Simulation summary

HfZrTi2Si2Ge2 (Pm), -1% biaxial strain in the (100) plane
functional: MACE-MPA-0 (machine-learned potential)
volume: 16.5 Å³/atom